Q: What does DFT (r2SCAN) give for the (10-11) SrAg5 surface in P6/mmm (terminated by a half layer of Ag, with Ag and SrAg2 beneath)?
A: The work function Φ is 3.83 eV.

Q: What does r2SCAN+rVV10 give for the (1 0 1) Ag2InGaTe4 surface in I-4 (Te-terminated, with Ga, Te and In beneath, from the bulk band edges)?
A: The ionization potential (IP) is 5.24 eV.

Q: What does r2SCAN+rVV10 give for the (0 1 0) HgZnSe2 surface in Pna2_1 (Se-terminated, with HgZn beneath)?
A: The outward shift δz of outer Se atoms with respect to mid-slab is 0.17 Å.

Task: estimate the DFT (r2SCAN) result for a neutral O-site vacancy in Sr2Cu2CoO2S2 in I4/mmm (O-rich regime).
Answer: defect formation enthalpy ΔHf 4.74 eV

Task: estimate the PBE0 result for Hf on Ge's site next to P on Ge's site in α-quartz GeO2 in P3121 (remark: the host may rearrange around Hf_Ge–P_Ge(-1); the host may rearrange around P_Ge(-1)).
Answer: Eb (isolated defects minus complex) for (Hf_Ge–P_Ge)^- formed from Hf_Ge^0 + P_Ge^- 0.81 eV

Task: estimate the hybrid DFT (HSE06) result for O vacancy in CsTa3O6(SeO3)2 in P-3m1 (site 6i at 0.49 0.51 0.82) (remark: further charges may be stable).
Answer: (0/2+) CTL above the VBM 2.62 eV and (0/2+) CTL below the CBM 1.53 eV

Task: estimate the r2SCAN with HSE06 band edges result for a Ta antisite on the Lu site in M'-type lutetium orthotantalate (at the allowed chemical potentials that minimize its formation energy).
Answer: formation energy at the VBM for charge state -4 23.67 eV

Q: What does hybrid DFT (HSE06) give for the (100) surface of BaRh2Ge4S6 in Pbca (ending in S over Ge, from the bulk band edges)?
A: The ionization potential (IP) is 5.57 eV.

Q: What does r2SCAN+rVV10 give for α-tin(II) oxide in P4/nmm?
A: The density of states at the Fermi level with spin-orbit coupling is 0.019 per eV per atom.

Q: What does DFT (r2SCAN) give for the (100) surface of NdZnAsO in P4/nmm (ending in NdZnAsO over NdZnAsO)?
A: The outward shift δz of outer Nd atoms with respect to mid-slab is -0.24 Å, the outward shift δz of outer Zn atoms with respect to mid-slab is -0.27 Å, the outward shift δz of outer As atoms with respect to mid-slab is 0.08 Å and the outward shift δz of outer O atoms with respect to mid-slab is -0.01 Å.

Q: What does hybrid DFT (HSE06) give for a Zn-site vacancy in SrCaZnP2 in Cmc2_1?
A: The (2-/2+) CTL above the VBM is 0.22 eV and the (2-/2+) CTL below the CBM is 0.78 eV.

Q: What does hybrid DFT (HSE06) give for V_O-mediated Cl_O diffusion in rhombohedral lanthanum aluminium oxide (singly positive) (remark: The final single points moved r2SCAN's barrier by +0.20 eV, so it depends on the k-points, or on which electronic state a run finds)?
A: The migration energy barrier E_mig (for transport at least along [1 1 0]) is 3.58 eV and the highest transition-state energy among solute hops is 3.56 eV.

Q: What does hybrid DFT (HSE06) give for interstitial H in Cd3ZnSe4 in P-43m?
A: The (0/+) CTL above the VBM is 1.68 eV and the (0/+) CTL below the CBM is 0.02 eV.

Q: What does DFT (r2SCAN) give for a random solid solution of Zr0.625Cr0.375O2 in P2_1/c?
A: The formation energy per atom is -3.02 eV/atom.

Task: estimate the DFT (r2SCAN) result for the (10-11) surface of CoNb4S8 in P63/mmc (ending in half a plane of S over Co, 2 S, 2 S and 4 Nb and, on the other side, ending in half a plane of S over 2 S and 4 Nb).
Answer: avg. surface energy γs 1.01 J m-2 and mean direction-averaged surface stress (tensile positive) 1.0 N/m

Task: estimate the r2SCAN with HSE06 band edges result for La on Ca's site in K2Ca6Si4O15 in P2/c (site 4g at 0.49 0.23 0.42) (remark: further charges may be stable).
Answer: unpaired-electron count n_unp at a net charge of +1 0.00 and unpaired-electron count n_unp at a net charge of 0 1